compound  space group  case  functional  volume per atom [Å^3/atom]
tetragonal Ti₂YKO₆  No. 123  -  r2SCAN  11.6
triclinic Na₆AsPS₄Se₄  No. 1  +0.5% biaxial strain parallel to (001)  PET-OMAD-S+D3(BJ) (machine-learned potential)  21.0